Simulation summary

Task: estimate the Stillinger-Weber (force field) result for ordered CdS0.4Se0.6 (R3m) (+0.5% biaxial strain in the (0001) plane).
Answer: volume 27 Å³/atom